Calculated properties

| compound | symmetry | method | result |
|---|---|---|---|
| C14H12FNO2 | Pc | r2SCAN+rVV10 | electric field gradient Vzz at N -6.75 ×10²¹ V/m²; asymmetry parameter η of the N EFG tensor 0.22; N quadrupolar coupling constant CQ (absolute value) 3.34 MHz; highest NQR transition frequency for N 2.69 MHz; electric field gradient Vzz at F 27.4 ×10²¹ V/m²; asymmetry parameter η of the F EFG tensor 0.17 |
| SrCaMgAsP | Cmc21 | r2SCAN+rVV10 | conduction-band effective mass along a 0.18 m_e; electron effective mass me* along the c direction 0.74 m_e; electron mass parallel to the b-axis 0.90 m_e |
| Al1 As1 Bi1 O6 | #163 | r2SCAN | ΔEf -1.8 eV per atom |
| CsAgCmSe3 | #63 | r2SCAN+rVV10 | maximum ρλ over the transport axes 295 ×10⁻¹⁶ Ω m²; current spin polarization 98 % |
| Ca1 Ir1 Sn2 | #63 | r2SCAN | shear modulus 43.4 GPa; E-modulus 111 GPa; Poisson's ratio 0.28; density ρ 8.77 g/cm3; inverse volume compressibility 83.3 GPa; universal elastic anisotropy index 0.99 |
| RbK(O2)3 | C2/m | HSE06 | calculated lowest direct bandgap 1.40 eV |
| Fe2 Sc1 Ti1 | #123 | r2SCAN | net spin moment 0.6 μB per atom |
| Cu1 Si1 Th1 | #187 | r2SCAN | unscreened Drude plasma energy 3.71 eV; smallest principal Drude plasma energy ħω_p 3.62 eV; lowest plasmon excitation energy 15.08 eV; interband threshold energy Eib 0.52 eV; solar absorptance of an opaque sample 48 %; daylight transmittance of a 10 nm film 24 % |